DFT results

crystal & system & method & remark & result \\
\hline
bare Ru(0001) slab & reaction [C6H15O3Si]* + Hf(NMe2)4 → NMe2* + [C6H15O3Si]Hf(NMe2)3* (Hf(NMe2)4 = tetrakis(dimethylamido)hafnium) at a full inhibitor layer of trimethoxy(propyl)silane (bound by Si(nPr)(OMe)3 → SiC6H15O3* + ½ H2; 1.9 per nm²), cell footprint 1.57 nm², gas pressure set to 10 Pa & transition-state theory on r2SCAN+rVV10 & not checked against measurements; an unconfirmed saddle; the product can fall back, so it assumes a further step that takes 1 s; with estimated vibrations & log10 of the net rate per site in s⁻¹, ignoring competing reactions (150 °C) -19.1; log10 of the net rate per site in s⁻¹, ignoring competing reactions (250 °C) -19.2; log10 of the net rate per site in s⁻¹, ignoring competing reactions (350 °C) -19.3 \\
TiN(111) with a full monolayer of O at the next-layer N lattice sites and 1/3 ML H bonded to O & reaction O-H* + MoO2Br2 → O-MoO2Br* + HBr, cell footprint 0.93 nm², gas pressure set to 10 Pa & transition-state theory on rev-vdW-DF2//r2SCAN+rVV10 & this method missed its lab check on sticking probabilities; a structure isn't fully relaxed; crowded by its periodic images; the adsorbed molecule is an ion; the path was followed in a higher electronic state & log10 of the net rate per site in s⁻¹, ignoring competing reactions (150 °C) 0.6; log10 of the net rate per site in s⁻¹, ignoring competing reactions (250 °C) 0.2; log10 of the net rate per site in s⁻¹, ignoring competing reactions (350 °C) 0.0; log10 of the net rate per site in s⁻¹, ignoring competing reactions (450 °C) -0.1 \\
β-Si$_3$N$_4$(0001) with 6.0 OH/nm² and 6.0 NH/nm² & reaction O-H* + Hf(NMe2)4 → O-Hf(NMe2)3* + HNMe2 (Hf(NMe2)4 = tetrakis(dimethylamido)hafnium) at a full inhibitor layer of (dimethylamino)trimethylsilane (bound by SiMe3(NMe2) + H* → SiC3H9* + C2H7N; 2.0 per nm²), less one molecule per cell,, cell footprint 1.50 nm², gas pressure set to 10 Pa & transition-state theory on r2SCAN+rVV10 & not checked against measurements; from a constrained structure, not a true saddle; the slab has a lower form; with estimated vibrations & log10 of the net rate per site in s⁻¹, ignoring competing reactions (150 °C) 4.1; log10 of the net rate per site in s⁻¹, ignoring competing reactions (250 °C) 4.1; log10 of the net rate per site in s⁻¹, ignoring competing reactions (350 °C) 4.0 \\
amorphous Al2O3 with 7.2 OH per nm² & reaction O-H* + Mo(MeCp)(CO)2(NO) → O-Mo(CO)2(NO)* + MeCpH (Mo(MeCp)(CO)2(NO) = dicarbonyl(methylcyclopentadienyl)(nitrosyl)molybdenum) at a full inhibitor layer of (dimethylamino)trimethylsilane (bound by SiMe3(NMe2) + H* → SiC3H9* + C2H7N; 2.7 per nm²), less one molecule per cell,, 1.11 nm² cell, gas at 10 Pa & transition-state theory on optB88-vdW//r2SCAN+rVV10 & not checked against measurements; an unconfirmed saddle; one patch of a glass that a learned potential made; the slab has a lower form; with estimated vibrations & log10 of the net rate per site in s⁻¹, ignoring competing reactions (150 °C) -8.2; log10 of the net rate per site in s⁻¹, ignoring competing reactions (250 °C) -7.0; log10 of the net rate per site in s⁻¹, ignoring competing reactions (350 °C) -6.2 \\
W native oxide, modeled as a-WO$_3$ with 4.1 OH/nm² & reaction [C2H3O2]* + MoO2Cl2 → Cl* + [C2H3O2]MoO2Cl at a full inhibitor layer of acetic acid (bound by AcOH + OH* → C2H3O2* + H2O; 3.4 per nm²), less one molecule per cell,, cell footprint 1.46 nm², gas pressure set to 10 Pa & transition-state theory on r2SCAN+rVV10 & not checked against measurements; from a constrained structure, not a true saddle; one patch of a glass that a learned potential made; with estimated vibrations & log10 of the net rate per site in s⁻¹, ignoring competing reactions (250 °C) -12.4; log10 of the net rate per site in s⁻¹, ignoring competing reactions (400 °C) -9.7; log10 of the net rate per site in s⁻¹, ignoring competing reactions (550 °C) -8.0 \\
a-SiO$_2$ with an OH site density of 4.1 sites/nm² & reaction O-[C4H12NSi]* + HfCp2Cl2 → O-Hf(C5H5)2Cl* + [C4H12NSi]Cl (HfCp2Cl2 = dichlorobis(cyclopentadienyl)hafnium) at a full inhibitor layer of bis(dimethylamino)dimethylsilane (bound by SiMe2(NMe2)2 + H* → SiC4H12N* + C2H7N; 2.1 per nm²), less one molecule per cell,, cell footprint 1.45 nm², gas pressure set to 10 Pa & transition-state theory on rev-vdW-DF2//r2SCAN+rVV10 & not checked against measurements; a spectator ligand has slipped on or left its metal; one patch of a glass that a learned potential made; the reference layer relaxed to a lower form; the slab has a lower form; with estimated vibrations & log10 of the net rate per site in s⁻¹, ignoring competing reactions (150 °C) -28.2; log10 of the net rate per site in s⁻¹, ignoring competing reactions (250 °C) -23.2; log10 of the net rate per site in s⁻¹, ignoring competing reactions (350 °C) -19.8 \\
bare Mo(110) slab & reaction [C4H9O3P]H* + MoOCl4 → [C4H9O3P]MoOCl3* + HCl at a full inhibitor layer of butylphosphonic acid (bound by BuPO3H2 → PC4H10O3* + ½ H2; 5.9 per nm²), less one molecule per cell,, cell footprint 1.54 nm², gas pressure set to 10 Pa & transition-state theory on optB88-vdW//r2SCAN+rVV10 & not checked against measurements; each molecule is taken to wait as the bound ion; from a constrained structure, not a true saddle; its electronic state is in doubt; the adsorbed precursor is ionized, so this holds only at about one per cell; the final products' energy is unknown; the reference layer relaxed to a lower form; with estimated vibrations & log10 of the net rate per site in s⁻¹, ignoring competing reactions (250 °C) -20.8; log10 of the net rate per site in s⁻¹, ignoring competing reactions (400 °C) -13.5; log10 of the net rate per site in s⁻¹, ignoring competing reactions (550 °C) -8.8 \\
a-InGaZnO$_4$ with an OH site density of 6.9 sites/nm² & reaction O-H* + HfCl4 → O-HfCl3* + HCl at a full inhibitor layer of butanethiol (bound by BuSH + OH* → C4H9S* + H2O; 5.2 per nm²), cell footprint 1.16 nm², gas pressure set to 10 Pa & transition-state theory on rev-vdW-DF2//r2SCAN+rVV10 & not checked against measurements; a higher saddle may lie on the way; from a constrained structure, not a true saddle; one patch of a glass that a learned potential made; the slab has a lower form; the true top may be higher; with estimated vibrations & log10 of the net rate per site in s⁻¹, ignoring competing reactions (150 °C) -11.6; log10 of the net rate per site in s⁻¹, ignoring competing reactions (250 °C) -9.8; log10 of the net rate per site in s⁻¹, ignoring competing reactions (350 °C) -8.5 \\
amorphous HfO2 with 6.7 OH per nm² & reaction Hf(NMe2)4 → HfC8H24N4(H)* (in which the surface's O-H bond parts, with what it took from the surface in brackets; Hf(NMe2)4 = tetrakis(dimethylamido)hafnium) at a full inhibitor layer of 1,2,4-triazole (bound by triazole + OH* → C2H2N3* + H2O; 4.2 per nm²), less one molecule per cell,, 1.19 nm² cell, gas at 10 Pa & transition-state theory on ωB97M-V//r2SCAN+rVV10 & not checked against measurements; one patch of a glass that a learned potential made; other bonds change too; the product can fall back, so it assumes a further step that takes 1 s; with estimated vibrations & log10 of the net rate per site in s⁻¹, ignoring competing reactions (150 °C) 1.5; log10 of the net rate per site in s⁻¹, ignoring competing reactions (250 °C) -2.7; log10 of the net rate per site in s⁻¹, ignoring competing reactions (350 °C) -5.6 \\
bare Co(0001) slab & reaction [C6H5N]H* + Hf(NMe2)4 → [C6H5N]Hf(NMe2)3* + HNMe2 (Hf(NMe2)4 = tetrakis(dimethylamido)hafnium) at a full inhibitor layer of aniline (bound by aniline → C6H6N* + ½ H2; 2.0 per nm²), less one molecule per cell,, cell footprint 1.47 nm², gas pressure set to 10 Pa & transition-state theory on optB88-vdW//r2SCAN+rVV10 & not checked against measurements; with estimated vibrations & log10 of the net rate per site in s⁻¹, ignoring competing reactions (150 °C) 2.7; log10 of the net rate per site in s⁻¹, ignoring competing reactions (250 °C) 1.3; log10 of the net rate per site in s⁻¹, ignoring competing reactions (350 °C) 0.2 \\
a-Ta$_2$O$_5$ with an OH site density of 4.7 sites/nm² & reaction O-H* + MoO2Cl2 → O-MoO2Cl* + HCl at a full inhibitor layer of acetic acid (bound by AcOH + OH* → C2H3O2* + H2O; 3.9 per nm²), less one molecule per cell,, cell footprint 1.27 nm², gas pressure set to 10 Pa & transition-state theory on optB88-vdW//r2SCAN+rVV10 & not checked against measurements; from a constrained structure, not a true saddle; one patch of a glass that a learned potential made; other bonds change too; the slab has a lower form; with estimated vibrations & log10 of the net rate per site in s⁻¹, ignoring competing reactions (250 °C) 0.4; log10 of the net rate per site in s⁻¹, ignoring competing reactions (400 °C) 1.6; log10 of the net rate per site in s⁻¹, ignoring competing reactions (550 °C) 1.0 \\
bare W(110) & reaction MoCl5 → MoCl4* + Cl* at a full inhibitor layer of methanethiol (bound by MeSH → CH3S* + ½ H2; 8.1 per nm²), less one molecule per cell,, 1.48 nm² cell, gas at 10 Pa & transition-state theory on r2SCAN+rVV10 & not checked against measurements; a product has no bond to the surface, and might desorb; each molecule is taken to wait as the bound ion; the adsorbed precursor is ionized, so this holds only at about one per cell; the product can fall back, so it assumes a further step that takes 1 s; the reference layer relaxed to a lower form; with estimated vibrations & log10 of the net rate per site in s⁻¹, ignoring competing reactions (250 °C) -8.0; log10 of the net rate per site in s⁻¹, ignoring competing reactions (400 °C) -6.4; log10 of the net rate per site in s⁻¹, ignoring competing reactions (550 °C) -5.4 \\
Cu2O(100) with 5.6 bridging OH per nm² (a model of copper's native oxide), carrying the product of O-H* + MoCl5 → O-MoCl4* + HCl & reaction MoCl4* + H2 → MoHCl3* + HCl, cell footprint 1.43 nm², gas pressure set to 10 Pa & transition-state theory on rev-vdW-DF2//r2SCAN+rVV10 & not checked against measurements; a lower path may exist & log10 of the net rate per site in s⁻¹, ignoring competing reactions (150 °C) -11.3; log10 of the net rate per site in s⁻¹, ignoring competing reactions (250 °C) -8.6; log10 of the net rate per site in s⁻¹, ignoring competing reactions (350 °C) -6.9; log10 of the net rate per site in s⁻¹, ignoring competing reactions (450 °C) -5.6 \\
a-TiO$_2$ with an OH site density of 4.1 sites/nm² & reaction Ru(tmm)(CO)3 → Ru(tmm)(CO)2* + CO (Ru(tmm)(CO)3 = tricarbonyl(trimethylenemethane)ruthenium) at a full inhibitor layer of acetic acid (bound by AcOH + OH* → C2H3O2* + H2O; 4.1 per nm²), less one molecule per cell,, cell footprint 1.46 nm², gas pressure set to 10 Pa & transition-state theory on optB88-vdW//r2SCAN+rVV10 & not checked against measurements; from a constrained structure, not a true saddle; one patch of a glass that a learned potential made; with estimated vibrations & log10 of the net rate per site in s⁻¹, ignoring competing reactions (150 °C) -10.4; log10 of the net rate per site in s⁻¹, ignoring competing reactions (250 °C) -8.6; log10 of the net rate per site in s⁻¹, ignoring competing reactions (350 °C) -7.3 \\
bare Cu(111) & reaction Ru(EtCp)2 → C14H17Ru* + H* (by C-H scission; Ru(EtCp)2 = bis(ethylcyclopentadienyl)ruthenium) at a full inhibitor layer of hexanethiol (bound by HexSH → C6H13S* + ½ H2; 6.1 per nm²), less one molecule per cell,, 1.48 nm² cell, gas at 10 Pa & transition-state theory on rev-vdW-DF2//r2SCAN+rVV10 & not checked against measurements; a higher saddle may lie on the way; an unconfirmed saddle; assumes that the H is carried off; the inhibitors move aside, over an unknown barrier; with estimated vibrations & log10 of the net rate per site in s⁻¹, ignoring competing reactions (150 °C) -30.7; log10 of the net rate per site in s⁻¹, ignoring competing reactions (250 °C) -25.0; log10 of the net rate per site in s⁻¹, ignoring competing reactions (350 °C) -21.0 \\